A15 Cr3Rh (Pm-3n), +0.5% biaxial strain in the (001) plane by HSE06 -> volume 12.0 Å³/atom
trigonal WMnSrO6 (P312, #149) by WC -> net magnetic moment 0.33 μB/atom